an O vacancy with added F near the interface of SiO2 on relaxed Si0.25Ge0.75(001), 0.0 Å into the amorphous SiO2 from interface 1 by r2SCAN meta-GGA (remark: one site in one model; its depth differs with its charge; not checked against measurements) -> reaction energy ΔE of passivation by atom exchange with F$_2$ molecules, for a Fermi level in the middle of the Si$_{0.25}$Ge$_{0.75}$ band gap (ΔE < 0 if exothermic) -3.14 eV, ΔE$_r$ of passivation by HF releasing 1/2 H$_2$ (ΔE$_r$ < 0 exothermic), E$_F$ = midgap of Si$_{0.25}$Ge$_{0.75}$ -0.32 eV
a bilayer of ZrSSe (Se-Zr-S from the bottom) on SnSe2 sliding from AbC AbC to AbC BcA stacking, sites lettered from the bottom, anions in capitals, strained to a common lattice by DFT-LDA (remark: not checked against measurements) -> lattice const. 3.713 Å, change in the electrostatic potential jump, upper minus lower vacuum 72.5 mV, magnitude of ΔP_2D/2 on switching (out-of-plane dipole per unit area) 0.321 pC/m, interlayer sliding barrier out of the AbC AbC stacking 33.99 meV per unit cell, sliding barrier per area out of AbC AbC stacking 2.848 meV/Å², sliding activation energy out of AbC BcA stacking 5.62 meV per unit cell
TiB$_2$ (space group P6/mmm, no. 191), vacancy-mediated migration of Mg, Ti-site substitutional–vacancy pair, vacancy also on the Ti site by RPBE on r2SCAN geometries (remark: the same calculation in r2SCAN missed its lab check; may not be converged with the cell's size) -> extrinsic diffusion activation energy (fixed vacancy concentration) 5.60 eV
non-crystalline Y$_2$O$_3$, one Ar atom, at one cell's bottleneck, in a ring of 5 Y and 5 O atoms, centred 1.61 Å from the nearest atom of the undisturbed glass, closest contact Ar to O 2.66 Å by r2SCAN+rVV10 (remark: a learned potential made the glass; bonds of the glass change; one of the path's saddles is unconfirmed, so the barrier may be too low; a lower path may be missing) -> hop length d over the migration barrier 2.1 Å, max. net displacement of a matrix atom in the diffusion jump 1.2 Å, diffusion barrier of that individual hop from its less stable site, with coarser settings 0.18 eV, activation energy for that single hop out of the deeper well (coarser computational settings) 0.44 eV
the reaction dmap* → CH3N(CH3)CH2C(CH3)O* + H* on Al/Cu-terminated η2-CuAl(001) (axes b < c < a), dmap: 1-dimethylamino-2-propoxide by harmonic transition-state theory on optB88-vdW//rev-vdW-DF2 (remark: the same calculation in rev-vdW-DF2 missed its lab check on barriers) -> log₁₀ of the forward rate constant k$_f$ (s⁻¹) at 200 °C -2.3, log₁₀ of the forward rate constant k$_f$ (s⁻¹) at 300 °C 0.4, log₁₀ of the forward rate constant k$_f$ (s⁻¹) at 400 °C 2.3, common logarithm of the rate constant of the back reaction in s⁻¹ per site, at 300 °C and unit coverages 1.1
ZrSi2 (space group Cmcm), Os migration by the vacancy mechanism, on Zr's site, paired with a vacancy of Zr, axes c < a < b, rich limits set by the pure elements or spontaneous vacancies, ignoring other compounds by RPBE on r2SCAN geometries (remark: the same calculation in r2SCAN missed its lab check; an upper bound; diffusion in real samples may be far faster) -> E$_a$ for diffusion, equilibrium c$_v$, Zr-rich 6.32 eV, E$_a$ for diffusion, equilibrium c$_v$, Si-rich 4.66 eV
4H-SiC(0001) with a monolayer of H (one on each outermost Si atom), etch step (*C)3Si• + CF4(g) → (*C)3SiF + CF3(g) (the dangling bond taking F from CF4), in-plane cell area of 0.98 nm² by r2SCAN+rVV10 (remark: not checked against measurements; on the hexagonally stacked one of this polytype's two terraces) -> E$_{ads}$ of the reactant (negative if bound) -0.14 eV, energy of the separated products relative to the separated reactants -1.12 eV, energy of reaction from infinitely separated reactants to surface-bound products prior to desorption -1.30 eV, desorption energy of the gas-phase product 0.18 eV
zinc-blende ZnS (space group F-43m), P on S's site, net spin 1 μB at charge +2 and 0 μB at charge +1 by HSE06 hybrid DFT (remark: one charge is never the lowest (negative U); from an extrapolated curve; such values missed their lab check) -> E(q = +2, R$_{eq}$ of q = +1) − E(q = +2, R$_{eq}$ of q = +2) 0.53 eV, S (q = +2, from the q = +1 geometry) 35
bare AlN(10-10), W atom (bonded to 6 C) of intact adsorbed W(CO)6, coverage 1.08 per nm² by PBEsol ΔSCF on r2SCAN+rVV10 geometries (remark: its lab check passed, but had no case like this; its calibration, in a metal, may not carry over; at best metastable, as a reacted form is lower; a bond of the surface opens; less sure for a transition metal in a compound) -> BE(W 4f7/2) relative to E$_{vac}$ of the surface prior to adsorption (single-line experimental calibration) 35.54 eV
V_Si near the interface of SiO$_2$ on polar 4H-SiC surfaces (interface model 3), 3-C, 1-O bonded site 0.6 Å into 4H-SiC from interface 1, Si face (0001) against SiO$_2$ by HSE06 hybrid DFT (remark: one site in one model; the defect moves or rebonds away from this site; includes a wider rearrangement of the stack; its rebonding leaves an atom further out short of a bond; a broken-symmetry spin state; this method missed its lab check) -> U_eff (q = +1) 0.52 eV, U_eff (q = 0) 0.57 eV
aqueous oxidation of the Si-H bond of SiH2(CH3)-H (a cluster model of hydrogen-rich SiC or SiCO) by peracetic acid, 3 additional explicit water molecules, 1 M etchant, stepwise oxidation by DLPNO-CCSD(T)/CBS//B3LYP-D4 plus ωB97M-V/SMD solvation (remark: this method missed its lab check) -> G(reactant complex) − G(separated reactants) at 25 °C 23.6 kJ/mol, ΔG‡(TS1) vs. separated reactants (Si–O formation, 25 °C) 134.2 kJ/mol, relative Gibbs energy of the intermediate adduct (25 °C, separated reactants taken as zero) 124.4 kJ/mol, G(TS2) − G(separated reactants) for H–O bond making, Si–H and O–O bond breaking and H transfer at 25 °C 144.3 kJ/mol, ΔG$_{PC}$ relative to isolated reactants (T = 25 °C) -416.6 kJ/mol
α-cristobalite SiO$_2$(101) surface with 4.9 single silanol groups/nm², reaction O-B(OMe)2* + H2O → O-B(OH)(OMe)* + MeOH (co-reactant's ligand exchange; following O-H* + B(OMe)3 → O-B(OMe)2* + MeOH; the grafted B is bonded to one O of the surface), simulation cell of area 1.63 nm² by RPBE//r2SCAN+rVV10 (remark: not checked against measurements) -> E$_{ads}$ before reaction (negative = bound) -0.38 eV, energy of the separated products relative to the separated reactants 0.09 eV, final-state energy with the by-product desorbed, referenced to the isolated reactants (best site found) -0.08 eV, net energy change for adsorption plus surface reaction, starting from separated reactants and excluding product desorption -0.17 eV, desorption energy of the gas-phase product 0.26 eV
F-43m GaP containing 7.7×10²⁰ cm⁻³ of Si_Ga defects (3.12% of Ga sites), neutral dopants in a periodic supercell, undoped r2SCAN lattice parameters, without SOC by HSE06 on r2SCAN geometries (remark: this method missed its lab check; the sampled k-points may miss some valleys) -> electron effective mass from the plasma frequency (undoped host in jellium, same n) 0.418 m_e, intraband plasma frequency of the pure host at equal electron doping with a homogeneous neutralizing background 1.60 eV
BPSG (Si$_{28}$B$_6$P$_4$O$_{75}$ model, Si:B:P = 14:3:2), reaction P-O + H2S → P-SH + H-O of one molecule with one P-O bond, in the product formed at one bond taken as typical, 1.56 Å long, attacked P 4-fold coordinated by O, leaving O attached to 1 P and 1 Si at 134° from the bond by r2SCAN+rVV10 (remark: the glass is a bond-switching model) -> Bader charge on the attacked P atom 3.31 e, Bader charge of the leaving oxygen -1.48 e, AIM charge on the sulfur atom from the reactant molecule -0.41 e, transferred-H Bader charge 0.66 e
a Si dangling bond (backed by three N) with As in place of the Si near the interface of SiO2 on Si3N4, 6.8 Å into the amorphous Si3N4 from interface 1 by TASK (remark: one site in one model; a metastable level in HSE06; the same calculation in HSE06 missed its lab check) -> thermodynamic charge-state transition energy (0/-1) measured from the valence band top of amorphous Si$_3$N$_4$ 2.58 eV, thermodynamic charge-state transition energy (-1/-2) measured from the valence band top of amorphous Si$_3$N$_4$ 2.66 eV
bare GaAs(110), surface Ga atom (bonded to 3 As, and to N of the adsorbate; 0.4 Å below the adsorbate-free surface's top heavy atom) beside the adsorbed product of the step N2H4 → NHNH2* + H* (N2H4 dissociates at a bond to H), coverage 0.74 per nm² by HSE06 ΔSCF on r2SCAN+rVV10 geometries (remark: its lab check passed, but had no case like this; its calibration, in a metal, may not carry over; the product may have lower forms) -> BE(Ga 2p3/2) relative to E$_{vac}$ of the surface prior to adsorption (single-line experimental calibration) 1122.19 eV
aqueous reaction Si(NH$_2$)F$_2$-N(SiH$_3$)$_2$ + HF + H$_3$PO$_4$ (Si–N cleavage, silicon nitride cluster model), 3 more waters included explicitly, 1 mol dm⁻³ etchant with its components already associated, proceeds associatively by PBE0-D3(BJ)/SMD//B3LYP-D4 (remark: this method missed its lab check) -> G(reactant complex) − G(separated reactants) at 25 °C 19.4 kJ/mol, G$_{rel}$ of the 1st intermediate (adduct, T = 25 °C, referenced to separated reactants) -28.3 kJ/mol, free energy of the second transition state (formation of the Si–O bond) relative to the isolated reactants at 25 °C -0.6 kJ/mol, ΔG(INT3, adduct) vs. separated reactants at 25 °C -61.6 kJ/mol, ΔG$_{TS4}$ relative to the sum of the isolated reactants (Si-N scission, T = 25 °C) -35.4 kJ/mol, ΔG$_{PC}$ relative to isolated reactants (T = 25 °C) -65.0 kJ/mol
Ir substituting for one Mo atom at a depth of 2.4 Å in Si-terminated hexagonal MoSi$_2$(10-11) by BEEF-vdW on rescaled rev-vdW-DF2 geometries (remark: the same calculation in rev-vdW-DF2 missed its lab check on pure metals) -> ΔE$_{sub}$ (Ir from Ir(s), Mo to Mo(s)) -0.01 eV, segregation energy E$_{seg}$ with respect to the same type of site at a depth of 4.6 Å (negative if this site is favoured) -0.64 eV
antiferrodistortive SrTiO$_3$, Ti-site Ir, spin state with total moment 1 μB for defect charge 0 and 0 μB for defect charge -1 by HISS (remark: depends on the cell's size; may include a distortion of the host itself; this method missed its lab check) -> (-1/0) acceptor level above the valence band 2.35 eV, (-1/0) acceptor level below the conduction band 1.71 eV
solid Cr(C9H12O3)(CO)3 (C9H12O3 has SMILES COc1cc(OC)cc(OC)c1), molecular crystal, space group R3c, 2 formula units per primitive cell by rev-vdW-DF2 (remark: this method missed its lab check on differences between like compounds; melting and decomposition are ignored; this method overstates metal-organics' vapor pressures, on average over tenfold; this functional's sublimation energies depend on the pseudopotentials) -> decimal logarithm of the saturated vapour pressure in Pa at 25 °C -5.6, decimal logarithm of the saturated vapour pressure in Pa at 125 °C 0.1, decimal logarithm of the saturated vapour pressure in Pa at 175 °C 1.9, decimal logarithm of the saturated vapour pressure in Pa at 225 °C 3.4, temperature for a sublimation pressure of 1 Torr 455 K
a-InZnO (In:Zn = 1:1), In atom (bonded to 6 O; 3.46 Å from the defect) at interstitial H (charge -1; as H on metal; nearest metals In at 1.9 Å, In at 2.0 Å, In at 2.6 Å, In at 3.2 Å and In at 3.5 Å) by r2SCAN meta-GGA (remark: not checked against measurements; a learned potential made the glass; usually not the lowest form at this charge; without the cell's charged background, about 0.2 eV higher per unit of positive charge; with the core hole its sign may differ) -> ΔE$_B$(In 1s, initial state) with respect to the pristine-film In average -0.06 eV, initial-state In 1s core-level shift (CLS) from the same atom's binding energy in the pristine structure 0.06 eV
amorphous InGaZnO_x (In/Ga/Zn molar ratio 2/3/1), O atom (of those within 4 Å) whose 1s level changes most at an O vacancy (charge +2) by LAK with a full core hole on r2SCAN geometries (remark: such values missed their lab check; a learned potential made the glass; some sites include a lasting rearrangement of the glass) -> first-moment (centroid) shift ΔE of the O K-edge absorption versus the same atom in the defect-free host, mean for 36 sites -0.17 eV, defect-induced shift of the O K-edge XAS centroid for the same atom (lowest of 36 sites) -1.11 eV, first-moment (centroid) shift ΔE of the O K-edge absorption versus the same atom in the defect-free host, highest of 36 sites 0.27 eV, spread (1 s.d.) of the shift in the centre of gravity of the O K-edge absorption among 36 sites 0.29 eV, first-moment (centroid) shift ΔE of the O K-edge absorption versus the same atom in the defect-free host, mean for the 8 sites coordinated to 2 In and 1 Ga -0.06 eV, O K-edge NEXAFS centroid shift from the defect-free reference at the same atom, averaged over 5 sites with 2 In, 1 Ga and 1 Zn nearest neighbors -0.43 eV
a-InZnO (In:Zn = 1:2), In atom (bonded to 6 O at 2.12 to 2.33 Å), quenched, defect-free, sample ID 7 by HSE06 on r2SCAN geometries (remark: such values missed their lab check, which had only other elements; a learned potential made the glass) -> C_Q(¹¹⁵In) -136 MHz
ordered In$_{0.75}$Al$_{0.25}$As (space group P-43m, no. 215), Al-site Ag, ordered structure, atoms exchanged with the bulk elements by HSE06 hybrid DFT (remark: not converged with the cell's size; not checked against measurements) -> formation energy E$_f$ of the defect with charge 0 for a Fermi level at the top of the valence band 3.31 eV